Compound & Space group & Functional & Calculated bandgap [eV] \\
\hline
SnIn10CdTe12Se6 & P1, no. 1 & r²SCAN+rVV10 & 0.00 \\
AgIn3P2Te2 & P-4m2 & HSE06 hybrid DFT & 0.73 \\
Ag5Sb & Pmmn & r2SCAN meta-GGA & 0.00 \\
GeMoS2Cl4 & P312, no. 149 & HSE06 hybrid DFT & 2.16 \\